the aqueous conversion of [Ga(C6H12NO4)(H2O)2]²⁺ (octahedral, singlet, ligand bound by 2 alcohol OH, 1 amine N and 1 carboxyl O, protonated at coordinated alcohol O ×2) to [Ga(C6H12NO4)(H2O)3]²⁺ (octahedral, singlet, ligand bound by 1 alcohol OH, 1 amine N and 1 carboxyl O, protonated at alcohol O and coordinated alcohol O) (balanced by liquid water; ligand, in any protonation state: bicinate) was studied in ωB97M-V/SMD//B3LYP-D4 with no outer waters (remark: not checked against measurements), where its standard Gibbs energy change at 25 °C equals 9.8 kJ/mol.
the aqueous conversion of [Ni(NH3)4(H2O)2]³⁺ (octahedral, doublet) to [Ni(NH3)4(H2O)2]³⁺ (octahedral, quartet) was studied in ωB97M-V/SMD//B3LYP-D4 with no outer waters (remark: not checked against measurements), where its standard Gibbs energy change at 25 °C equals 120.7 kJ/mol.
Within ωB97M-V/SMD//B3LYP-D4 with no outer waters, the aqueous conversion of [Ta(C6H6NO6)(OH)2(H2O)] (pentagonal bipyramidal, singlet, ligand bound by 1 amine N and 3 carboxyl O) to [Ta(C6H6NO6)(OH)2(H2O)2] (dodecahedral, singlet, ligand bound by 1 amine N and 3 carboxyl O) (balanced by liquid water; ligand, in any protonation state: nitrilotriacetate) (remark: not checked against measurements) is found to have a standard Gibbs energy change at 25 °C of 20.2 kJ/mol.
Within PBE0-D3(BJ)/SMD//B3LYP-D4 with no outer waters, the aqueous conversion of [Zn(C3H4N2)2(OH)(H2O)2]⁺ (trigonal bipyramidal, singlet, ligand bound by 2 ring N, protonated at ring N ×2) to [Zn(C3H4N2)2(OH)(H2O)]⁺ (tetrahedral, singlet, ligand bound by 2 ring N, protonated at ring N ×2) (balanced by liquid water; ligand, in any protonation state: pyrazole) (remark: not checked against measurements) is found to have a standard Gibbs energy change at 25 °C of -9.1 kJ/mol.
the aqueous conversion of [Zr(C3H2O4)(OH)(H2O)4]⁺ (capped trigonal prismatic, singlet, ligand bound by 2 carboxyl O) to [Zr(C3H2O4)(OH)(H2O)5]⁺ (dodecahedral, singlet, ligand bound by 2 carboxyl O) (balanced by liquid water; ligand, in any protonation state: malonate) was studied in ωB97M-V/SMD//B3LYP-D4 with 12 explicit outer waters and a learned potential's vibrations (remark: not checked against measurements; unsure by about 10 kJ/mol), where its standard Gibbs energy change at 25 °C equals 9.0 kJ/mol.
Within LC-ωPBE-D3(BJ)/SMD//B3LYP-D4 with no outer waters, the aqueous conversion of [Cd(C3H2O4)2(H2O)3]²⁻ (octahedral, singlet, ligand bound by 3 carboxyl O) to [Cd(C3H2O4)2(H2O)2]²⁻ (trigonal bipyramidal, singlet, ligand bound by 3 carboxyl O) (balanced by liquid water; ligand, in any protonation state: malonate) (remark: not checked against measurements) is found to have a standard Gibbs energy change at 25 °C of -2.2 kJ/mol.
the aqueous conversion of [VO(C6H4O2)(H2O)3] (distorted octahedral, doublet, ligand bound by 2 phenolic O) to [VO(C6H4O2)(H2O)2] (square pyramidal, doublet, ligand bound by 2 phenolic O) (balanced by liquid water; ligand, in any protonation state: catecholate) was studied in PBE0-D3(BJ)/SMD//B3LYP-D4 with no outer waters (remark: not checked against measurements), where its standard Gibbs energy change at 25 °C equals -8.8 kJ/mol.
Within PBE0-D3(BJ)/SMD//B3LYP-D4 with no outer waters, the aqueous conversion of [Ce(C2H4NO2)(H2O)6]²⁺ (dodecahedral, doublet, ligand bound by 1 O on N and 1 carbonyl O, protonated at amide N) to [Ce(C2H4NO2)(H2O)8]²⁺ (tricapped trigonal prismatic, doublet, ligand bound by 1 carbonyl O, protonated at amide N) (balanced by liquid water; ligand, in any protonation state: acetohydroxamate) (remark: not checked against measurements) is found to have a standard Gibbs energy change at 25 °C of 27.1 kJ/mol.
the aqueous conversion of [Ru(C3H3O4)(H2O)4]⁺ (octahedral, singlet, ligand bound by 2 carboxyl O, protonated at carboxyl O) to [Ru(C3H3O4)(H2O)5]⁺ (octahedral, singlet, ligand bound by 1 carboxyl O, protonated at carboxyl O) (balanced by liquid water; ligand, in any protonation state: malonate) was studied in LC-ωPBE-D3(BJ)/SMD//B3LYP-D4 with no outer waters (remark: not checked against measurements), where its standard Gibbs energy change at 25 °C equals 9.0 kJ/mol.
Within LC-ωPBE-D3(BJ)/SMD//B3LYP-D4 with no outer waters, the aqueous conversion of [V(C2H5NO2)(OH)(H2O)4]²⁺ (octahedral, triplet, ligand bound by 1 carboxyl O, protonated at amine N) to [V(C2H5NO2)(OH)(H2O)3]²⁺ (octahedral, triplet, ligand bound by 2 carboxyl O, protonated at amine N) (balanced by liquid water; ligand, in any protonation state: glycinate) (remark: not checked against measurements) is found to have a standard Gibbs energy change at 25 °C of 10.9 kJ/mol.
the aqueous conversion of [TaOF2(OH)2(H2O)]⁻ (distorted octahedral, singlet) to [TaOF2(OH)2]⁻ (square pyramidal, singlet) (balanced by liquid water) was studied in ωB97M-V/SMD//B3LYP-D4 with no outer waters (remark: not checked against measurements), where its standard Gibbs energy change at 25 °C equals 8.5 kJ/mol.
Within ωB97M-V/SMD//B3LYP-D4 with 12 explicit outer waters and a learned potential's vibrations, the aqueous conversion of [La(C6H4O2)(OH)(H2O)4] (pentagonal bipyramidal, singlet, ligand bound by 2 phenolic O) to [La(C6H4O2)(OH)(H2O)5] (dodecahedral, singlet, ligand bound by 2 phenolic O) (balanced by liquid water; ligand, in any protonation state: catecholate) (remark: not checked against measurements; unsure by about 10 kJ/mol) is found to have a standard Gibbs energy change at 25 °C of 5.0 kJ/mol.
the aqueous conversion of [Hg(NH2OH)2(H2O)3]²⁺ (distorted square pyramidal, singlet, ligand bound by 2 amine N, protonated at O on N ×2) to [Hg(NH2OH)2(H2O)]²⁺ (T-shaped, singlet, ligand bound by 2 amine N, protonated at O on N ×2) (balanced by liquid water; ligand, in any protonation state: hydroxylamine) was studied in ωB97M-V/SMD//B3LYP-D4 with no outer waters (remark: not checked against measurements), where its standard Gibbs energy change at 25 °C equals 15.1 kJ/mol.
the aqueous conversion of [Cu(C2H4NO2)2(H2O)2] (octahedral, doublet, ligand bound by 2 amine N and 2 carboxyl O) to [Cu(C2H4NO2)2(H2O)] (square pyramidal, doublet, ligand bound by 2 amine N and 2 carboxyl O) (balanced by liquid water; ligand, in any protonation state: glycinate) was studied in ωB97M-V/SMD//B3LYP-D4 with 12 explicit outer waters and a learned potential's vibrations (remark: not checked against measurements; unsure by about 10 kJ/mol), where its standard Gibbs energy change at 25 °C equals 10.0 kJ/mol.
Within ωB97M-V/SMD//B3LYP-D4 with 12 explicit outer waters and a learned potential's vibrations, the aqueous conversion of [Ti(C2H8O7P2)(OH)2(H2O)2]²⁺ (octahedral, singlet, ligand bound by 2 phosphoryl O, protonated at alcohol O and phosphoryl O ×4) to [Ti(C2H7O7P2)(OH)(H2O)4]²⁺ (pentagonal bipyramidal, singlet, ligand bound by 2 phosphoryl O, protonated at alcohol O and phosphoryl O ×3) (balanced by liquid water; ligand, in any protonation state: 1-hydroxyethane-1,1-diphosphonate) (remark: not checked against measurements; unsure by about 10 kJ/mol; a species often fell apart among outer waters) is found to have a standard Gibbs energy change at 25 °C of 57.0 kJ/mol.
the aqueous conversion of [RuO2(H2PO4)(OH)(H2O)] (trigonal bipyramidal, singlet, ligand bound by 1 phosphoryl O, protonated at phosphoryl O ×2) to [RuO2(H2PO4)(OH)(H2O)] (trigonal bipyramidal, triplet, ligand bound by 1 phosphoryl O, protonated at phosphoryl O ×2) (ligand, in any protonation state: phosphate) was studied in r2SCAN-D4/SMD//B3LYP-D4 with no outer waters (remark: not checked against measurements; a closed shell was kept, though an open one is lower), where its standard Gibbs energy change at 25 °C equals -4.9 kJ/mol.
the aqueous conversion of [Sn(CH2N5)(OH)(H2O)2] (distorted seesaw, singlet, ligand bound by 1 ring N) to [Sn(CH2N5)(OH)(H2O)] (trigonal pyramidal, singlet, ligand bound by 1 ring N) (balanced by liquid water; ligand, in any protonation state: 5-aminotetrazolate) was studied in LC-ωPBE-D3(BJ)/SMD//B3LYP-D4 with no outer waters (remark: not checked against measurements), where its standard Gibbs energy change at 25 °C equals -6.3 kJ/mol.
Within ωB97M-V/SMD//B3LYP-D4 with 12 explicit outer waters and a learned potential's vibrations, the aqueous conversion of [Cr(C6H5O2)(H2O)4]²⁺ (octahedral, quartet, ligand bound by 1 phenolic O and 1 phenolic OH, protonated at coordinated phenolic O) to [Cr(C6H5O2)(H2O)5]²⁺ (octahedral, quartet, ligand bound by 1 phenolic O, protonated at phenolic O) (balanced by liquid water; ligand, in any protonation state: catecholate) (remark: not checked against measurements; unsure by about 10 kJ/mol) is found to have a standard Gibbs energy change at 25 °C of 15.0 kJ/mol.
the aqueous conversion of [Sn(NH2OH)2(H2O)2]²⁺ (distorted seesaw, singlet, ligand bound by 2 O on N, protonated at amine N ×2) to [Sn(NH2OH)2(H2O)3]²⁺ (square pyramidal, singlet, ligand bound by 2 O on N, protonated at amine N ×2) (balanced by liquid water; ligand, in any protonation state: hydroxylamine) was studied in r2SCAN-D4/SMD//B3LYP-D4 with no outer waters (remark: not checked against measurements), where its standard Gibbs energy change at 25 °C equals 1.7 kJ/mol.
Within PBE0-D3(BJ)/SMD//B3LYP-D4 with no outer waters, the aqueous conversion of [Cd(C3H2O4)(OH)(H2O)3]⁻ (distorted trigonal bipyramidal, singlet, ligand bound by 1 carboxyl O) to [Cd(C3H2O4)(OH)(H2O)2]⁻ (tetrahedral, singlet, ligand bound by 1 carboxyl O) (balanced by liquid water; ligand, in any protonation state: malonate) (remark: not checked against measurements) is found to have a standard Gibbs energy change at 25 °C of -4.9 kJ/mol.
the aqueous conversion of [Ce(H3SiO4)2(H2O)6]⁺ (square antiprismatic, doublet, ligand bound by 2 O, protonated at O ×6) to [Ce(H3SiO4)2(H2O)4]⁺ (octahedral, doublet, ligand bound by 2 O, protonated at O ×6) (balanced by liquid water; ligand, in any protonation state: silicate) was studied in LC-ωPBE-D3(BJ)/SMD//B3LYP-D4 with no outer waters (remark: not checked against measurements), where its standard Gibbs energy change at 25 °C equals 2.2 kJ/mol.
Within ωB97M-V/SMD//B3LYP-D4 with no outer waters, the aqueous conversion of [Mn(C2H7O7P2)(H2O)4]⁺ (octahedral, sextet, ligand bound by 2 phosphoryl O, protonated at alcohol O and phosphoryl O ×3) to [Mn(C2H7O7P2)(H2O)5]⁺ (octahedral, sextet, ligand bound by 1 phosphoryl O, protonated at alcohol O and phosphoryl O ×3) (balanced by liquid water; ligand, in any protonation state: 1-hydroxyethane-1,1-diphosphonate) (remark: not checked against measurements) is found to have a standard Gibbs energy change at 25 °C of 13.3 kJ/mol.
Within ωB97M-V/SMD//B3LYP-D4 with no outer waters, the aqueous conversion of [TeO(C3H3O4)2(OH)3]⁻ (octahedral, singlet, ligand bound by 2 carboxyl O, protonated at carboxyl O ×2) to [Te(C3H2O4)(C3H3O4)(OH)4]⁻ (octahedral, singlet, ligand bound by 2 carboxyl O, protonated at carboxyl O) (balanced by liquid water; ligand, in any protonation state: malonate) (remark: not checked against measurements) is found to have a standard Gibbs energy change at 25 °C of 11.6 kJ/mol.
the aqueous conversion of [Mn(C2H5O7P2)(H2O)4]⁻ (octahedral, sextet, ligand bound by 2 phosphoryl O, protonated at alcohol O and phosphoryl O) to [Mn(C2H5O7P2)(H2O)3]⁻ (octahedral, sextet, ligand bound by 3 phosphoryl O, protonated at alcohol O and phosphoryl O) (balanced by liquid water; ligand, in any protonation state: 1-hydroxyethane-1,1-diphosphonate) was studied in LC-ωPBE-D3(BJ)/SMD//B3LYP-D4 with no outer waters (remark: not checked against measurements), where its standard Gibbs energy change at 25 °C equals -4.7 kJ/mol.